First-principles data

According to LDA, Mg7SeSTe5 (Cm) has a me* of 0.19 m_0. According to PBE, GaScN2 (Pmc2_1) (using the GaAlN2 cell parameters) has a me* of 0.38 m_0. At the LDA level, VTa2NbO8 (Cmm2) (remark: doubtful: it includes the strain energy of another functional's geometry) shows a formation energy per atom of -2.94 eV atom⁻¹. According to PBEsol, ZnGe2O5 (Cmcm) (using the ZnSn2O5 cell parameters) has an average nearest-neighbour interatomic distance of 2.000 Å and a mean bond length between the Ge site and its 6 nearest neighbours of 2.041 Å. At the PBE+D3(BJ) level, As2SeTe2 (R-3m) shows a volume per atom of 25.5 Å^3/atom. At the PBEsol level, Mg5ZnS6 (Cmmm) shows a formation energy per atom of -1.33 eV atom⁻¹. At the PET-OMAD-S (machine-learned potential) level, Nb2AsP (Imm2) shows a formation energy per atom of -0.92 eV atom⁻¹. At the B3LYP level, BaHfTi2O7 (Imma) shows a calculated smallest direct gap of 4.359 eV. At the LAK level, KCNSe (Pbcm) shows a me* of 0.84 m_0. According to PBEsol, CoAg (P-6m2) (-1.2% [11-20] uniaxial strain) has a density of electronic states g(E) within roughly 0.2 eV on either side of the Fermi level of 1.147 states/eV per atom, a mean magnitude of the group velocity on the Fermi surface of 2.942 10⁵ m/s, a spin polarization ratio near the Fermi energy of -73.61 % and a max. atomic spin moment ms of 1.758 μ_B. At the PBEsol level, PtMg2 (Fm-3m) (remark: without LO-TO splitting) shows a highest-frequency Γ mode without LO–TO splitting of 291 cm-1. At the SevenNet-0 (machine-learned potential) level, HfZrSi2O8 (Pm) shows a volume per atom of 11.0 Å^3/atom. According to PET-OMat-S (machine-learned potential), Hf3ZrO8 (P-4m2) has a volume per atom of 11.3 Å^3/atom. At the PBE level, NaPb (P4/mmm) shows a density of 6.579 g/cm^3, an average nearest-neighbour interatomic distance of 3.435 Å, a unit-cell parameter a of 3.483 Å, a c of 4.789 Å and a mean bond length between the Pb site and its 12 nearest neighbours of 3.451 Å. At the PET-OMAD-S (machine-learned potential) level, Ga3AlN3P (P3m1) shows a formation energy per atom of -0.55 eV atom⁻¹. According to PET-OMAD-S (machine-learned potential), HZO (HfZrO4) (P-4m2) has a minimum optical phonon frequency ω_min at the Γ point (imaginary modes negative) of 99.49 cm-1.